RPBE on r2SCAN+rVV10 geometries run on W/o-ZrO2/W stack in short circuit ((001)-oriented Pca2_1 film, (110)-oriented metal), 8 cation planes thick, bcc W strained to fit the film, abrupt single-domain model, polarization counted from cubic fluorite, with 1/2 O removed and 1/2 F added for each outermost cation at its top interface, at the bottom electrode (remark: the same calculation in r2SCAN+rVV10 missed its lab check; includes any change in the interface's bonding) finished: change in electron Schottky barrier height on polarization reversal (P away from minus toward the electrode) = -0.33 eV
r2SCAN+rVV10 run on wurtzite Al0.67Sc0.33N(0001) film sandwiched between two Pt(111) electrodes under short-circuit boundary conditions, 8 cation planes thick, ordered alloy with zigzag chains of the rarer cation, fcc Pt strained to fit the film, abrupt single-domain model, with Hf in place of all the outermost cations at its top interface, at the top electrode (remark: this method missed its lab check; includes any change in the interface's bonding) finished: change in electron Schottky barrier height on polarization reversal (P away from minus toward the electrode) = 1.52 eV, λ_eff = 0.068 Å
LDA on r2SCAN+rVV10 geometries run on a shorted capacitor of polar (Pca21) Hf0.5Zr0.5O2 (111) between Rh(111) electrodes, 6 cation planes thick, ordered alloy, fcc Rh strained to fit the film, abrupt single-domain model, polarization counted from cubic fluorite, with 1/2 N added for each outermost cation at its top interface, at the top electrode (remark: the same calculation in r2SCAN+rVV10 missed its lab check; includes any change in the interface's bonding) finished: change in electron Schottky barrier height on polarization reversal (P away from minus toward the electrode) = 0.28 eV
PBEsol with a finer k-mesh on r2SCAN+rVV10 geometries run on a shorted capacitor of wurtzite Al0.75Y0.25N (0001) between W(110) electrodes, 8 cation planes thick, ordered alloy with zigzag chains of the rarer cation, bcc W strained to fit the film, single domain (remark: the same calculation in r2SCAN+rVV10 missed its lab check; the electrode is strained by up to 5.4%; an interface reacted; includes any change in the interface's bonding) finished: change in electron Schottky barrier height on polarization reversal (P away from minus toward the electrode) = -0.78 eV
spin-polarized r2SCAN+rVV10 on geometries relaxed without spin run on shorted MFM stack of RuAl(110)/o-Hf0.5Zr0.5O2(001) (Pca21)/RuAl(110), 8 cation planes thick, ordered alloy, CsCl-type RuAl strained to fit the film, abrupt single-domain model, polarization counted from cubic fluorite, with 1/2 N added for each outermost cation at its top interface, at the bottom electrode (remark: the same calculation in r2SCAN+rVV10 missed its lab check; includes any change in the interface's bonding) finished: change in electron Schottky barrier height on polarization reversal (P away from minus toward the electrode) = -0.07 eV
spin-polarized r2SCAN+rVV10 on geometries relaxed without spin run on a shorted capacitor of polar (Pca21) ZrO2 (001) between Ti-ended TiN(111) electrodes, 8 cation planes thick, rock-salt TiN strained to fit the film, abrupt single-domain model, polarization counted from cubic fluorite, with 1/2 O removed for each outermost cation at its top interface, at the top electrode (remark: the same calculation in r2SCAN+rVV10 missed its lab check; a band edge is near the Fermi level in r2SCAN+rVV10, so carriers may spill into the film; electrons in the film probably pin an interface's barrier; includes any change in the interface's bonding) finished: change in electron Schottky barrier height on polarization reversal (P away from minus toward the electrode) = 0.60 eV
PBEsol on r2SCAN+rVV10 geometries run on a shorted capacitor of polar (Pca21) Hf0.5Zr0.5O2 (001) between Mo(110) electrodes, 8 cation planes thick, ordered alloy, bcc Mo strained to fit the film, abrupt single-domain model, polarization counted from cubic fluorite, with Zr in place of all the outermost cations at its top interface, at the top electrode (remark: the same calculation in r2SCAN+rVV10 missed its lab check; includes any change in the interface's bonding) finished: change in electron Schottky barrier height on polarization reversal (P away from minus toward the electrode) = -0.36 eV
RPBE on r2SCAN+rVV10 geometries run on (001)-oriented polar orthorhombic HfO2 (space group Pca2_1) between short-circuited titanium-terminated TiN(111) electrodes, 8 cation planes thick, rock-salt TiN strained to fit the film, abrupt single-domain model, polarization counted from cubic fluorite, with 1 O added for each outermost cation at its top interface, at the bottom electrode (remark: the same calculation in r2SCAN+rVV10 missed its lab check; includes any change in the interface's bonding) finished: change in electron Schottky barrier height on polarization reversal (P away from minus toward the electrode) = -0.20 eV
PBEsol with a finer k-mesh on r2SCAN+rVV10 geometries run on MFM capacitor at 0 V (ferroelectric: tetragonal P4mm PbTiO3 (001), both electrodes: Pt (001)), 17 cation planes thick, ending in PbO, fcc Pt strained to fit the film, abrupt single-domain model, with Ba in place of all the outermost cations at its top interface, at the bottom electrode (remark: the same calculation in r2SCAN+rVV10 missed its lab check; carriers spilled into the film in r2SCAN+rVV10, so barriers and fields reflect a pinned band edge, not the interface; includes any change in the interface's bonding) finished: change in electron Schottky barrier height on polarization reversal (P away from minus toward the electrode) = 0.22 eV
LDA on r2SCAN+rVV10 geometries run on W/o-Hf0.5Zr0.5O2/W stack in short circuit ((001)-oriented Pca2_1 film, (110)-oriented metal), 8 cation planes thick, ordered alloy, bcc W strained to fit the film, abrupt single-domain model, polarization counted from cubic fluorite, with 1/2 O removed for each outermost cation at its top interface, at the bottom electrode (remark: the same calculation in r2SCAN+rVV10 missed its lab check; includes any change in the interface's bonding) finished: change in electron Schottky barrier height on polarization reversal (P away from minus toward the electrode) = -0.52 eV
PBEsol with a finer k-mesh on r2SCAN+rVV10 geometries run on a shorted capacitor of polar (Pca21) Hf0.5Zr0.5O2 (001) between Ti-ended TiN(111) electrodes, 8 cation planes thick, ordered alloy, rock-salt TiN strained to fit the film, single domain, polarization counted from cubic fluorite, with Al in place of all the outermost cations and 1/2 O removed for each outermost cation at its top interface, at the bottom electrode (remark: the same calculation in r2SCAN+rVV10 missed its lab check; an interface reacted; includes any change in the interface's bonding) finished: change in electron Schottky barrier height on polarization reversal (P away from minus toward the electrode) = 0.44 eV
TASK on r2SCAN+rVV10 geometries run on (001)-oriented polar orthorhombic Hf0.5Zr0.5O2 (space group Pca2_1) between short-circuited tantalum-terminated TaN(111) electrodes, 8 cation planes thick, ordered alloy, rock-salt TaN strained to fit the film, abrupt single-domain model, polarization counted from cubic fluorite, with 1/2 F added for each outermost cation at its top interface, at the top electrode (remark: the same calculation in r2SCAN+rVV10 missed its lab check; an electrode reconstructed; includes any change in the interface's bonding) finished: change in electron Schottky barrier height on polarization reversal (P away from minus toward the electrode) = 0.72 eV
PBEsol with a finer k-mesh on r2SCAN+rVV10 geometries run on a shorted capacitor of wurtzite Al0.67Sc0.33N (0001) between Mo(110) electrodes, 8 cation planes thick, ordered alloy with zigzag chains of the rarer cation, bcc Mo strained to fit the film, single domain, with Ti in place of the metal of the electrode's first plane at its top interface, at the top electrode (remark: the same calculation in r2SCAN+rVV10 missed its lab check; an interface reacted; includes any change in the interface's bonding) finished: change in electron Schottky barrier height on polarization reversal (P away from minus toward the electrode) = -0.29 eV
PBEsol with a finer k-mesh on r2SCAN+rVV10 geometries run on MFM capacitor at 0 V (ferroelectric: tetragonal P4mm PbZr0.5Ti0.5O3 (001), both electrodes: V (001)), 16 cation planes thick, ending in (Zr,Ti)O2 below and PbO above, ordered alloy, bcc V strained to fit the film, single domain, at the bottom electrode (remark: the same calculation in r2SCAN+rVV10 missed its lab check; the electrode is strained by up to 5.3%; a band edge is near the Fermi level in r2SCAN+rVV10, so carriers may spill into the film; an interface reacted; carriers spilled into the film in r2SCAN+rVV10, so barriers and fields reflect a pinned band edge, not the interface; includes any change in the interface's bonding) finished: change in electron Schottky barrier height on polarization reversal (P away from minus toward the electrode) = 0.33 eV
PBEsol with a finer k-mesh on r2SCAN+rVV10 geometries run on Ru/o-Hf0.5Zr0.5O2/Ru stack in short circuit ((111)-oriented Pca2_1 film, (0001)-oriented metal), 6 cation planes thick, ordered alloy, hcp Ru strained to fit the film, abrupt single-domain model, polarization counted from cubic fluorite, with Zn in place of all the outermost cations and 1 O removed for each outermost cation at its top interface, at the bottom electrode (remark: the same calculation in r2SCAN+rVV10 missed its lab check; includes any change in the interface's bonding) finished: change in electron Schottky barrier height on polarization reversal (P away from minus toward the electrode) = -0.10 eV
LDA on r2SCAN+rVV10 geometries run on shorted ferroelectric capacitor whose RuO2(101) electrodes meet the P4mm PbZr0.5Ti0.5O3(001) film with their O planes, 11 cation planes thick, ending in (Zr,Ti)O2, ordered alloy, rutile RuO2 strained to fit the film, abrupt single-domain model (remark: the same calculation in r2SCAN+rVV10 missed its lab check; the electrode is strained by up to 5.5%; an electrode reconstructed; sensitive to spin; includes any change in the interface's bonding) finished: change in electron Schottky barrier height on polarization reversal (P away from minus toward the electrode) = 1.05 eV